DFT results

Formula & Case & Functional & Remark & Lower limit of log10(uptake rate on TiN(100) / uptake rate on SiO2) at 150 °C & Lower limit of log10(uptake rate on TiN(100) / uptake rate on SiO2) at 250 °C & Lower limit of log10(uptake rate on TiN(100) / uptake rate on SiO2) at 350 °C & Upper limit of the base-10 logarithm of the uptake rate on TiN(100) relative to SiO2 at 150 °C & Upper limit of the base-10 logarithm of the uptake rate on TiN(100) relative to SiO2 at 250 °C & Upper limit of the base-10 logarithm of the uptake rate on TiN(100) relative to SiO2 at 350 °C \\
\hline
bare TiN(100) versus amorphous SiO2 with 4.1 OH per nm² & initial uptake of RuO4 after the inhibitor thiophene (100 Pa; a layer with a one-molecule gap in each cell wherever it stays), partial pressure of the precursor: 10 Pa & transition-state theory on optB88-vdW//r2SCAN+rVV10 (no better than guessing on published processes) & r2SCAN+rVV10 missed its lab check on sticking probabilities; first steps on ideal surfaces, not a film's selectivity; one patch of a glass that a learned potential made; the limits are for a further step that takes 1 s or no time; the slab has a lower form; this approach missed its lab check on selectivity & 10.1 & 9.0 & 8.2 & 22.2 & 21.1 & 20.3 \\